zircon (ZrSiO4), F incorporated on the O sublattice, charge 0, spin 1/2, about Cs symmetry / r²SCAN on HSE06 geometries (remark: this charge is never the stable one) / total spin population on the F atoms: 0.05 electrons / total spin population on the O atoms: 0.17 electrons / total spin population on the Si atoms: 0.01 electrons / total spin population on the Zr atoms: 0.76 electrons
cubic yttrium sesquioxide in Ia-3, complex of Ge incorporated on the Y sublattice and F incorporated on the O sublattice, charge -1, spin 1/2, on the Y site with 6 O at a mean 2.28 Å, about C1 symmetry / DFT-HSE06 / total spin population on the F atoms: 0.00 electrons / total spin population on the Ge atoms: 0.54 electrons / total spin population on the O atoms: 0.29 electrons / total spin population on the Y atoms: 0.17 electrons